Simulation summary

compound, space group, system, method, remark, result
B20 CoSi, P2_13, "vanadium incorporated on the Co sublattice, 1 in 16", DFT-LDA, doubtful: it includes the strain energy of another functional's geometry, substitution energy 1.91 eV
rhombohedral titanium vanadium carbide Ti7VC4, R3m, "Zr incorporated on the Ti sublattice (site 2 of 3), 7.14% Zr", r2SCAN meta-GGA, -, lattice constant a 6.090 Å; lattice constant c 14.93 Å; mean distance from the doped site to its 3 nearest neighbours 2.243 Å; change in volume per atom 2.135 %
orthorhombic tungsten molybdenum germanide WMo2Ge6, Fmmm, "(100) surface plane, 7.0 Å film", r2SCAN meta-GGA, -, density of states within about 0.2 eV of the Fermi level 0.676 states/eV per atom
tetragonal barium yttrium bismuth sulfide Ba2Y2Bi2S, I4/mmm, -, HSE06 hybrid DFT, -, computed band gap 0.00 eV
trigonal tin platinum selenide Sn2PtSe6, P-31m, -, vdW-DF2, doubtful: it includes the strain energy of another functional's geometry, formation energy -0.21 eV/atom
monoclinic lanthanum tungsten nitride LaWN2, C2/m, -, DFT (PBEsol), doubtful: it relaxed to a cell whose proportions differ from the given one's by over 8%, volume 14.0 Å³/atom
rhombohedral tantalum copper nitride Ta17CuN18, R3m, -, DFT (PBEsol), -, density of states within about 0.4 eV of the Fermi level 0.201 states/eV per atom
trigonal KNaTeBr6, P312, "neutral Br interstitial, 27-atom cell, from the pure elements", r²SCAN+D3(BJ), -, formation energy 0.48 eV